Computed values

With r2SCAN+rVV10, we obtain for the reaction Al(NMe2)3* → Al(NMe2)3(g) at the added Al atom (originally bonded to 5 F) on (01-12) face of α-AlF₃ after addition of one AlF₃ formula unit (1.92 nm² supercell) (remark: not checked against measurements) a desorption energy of the etching product of 4.15 eV.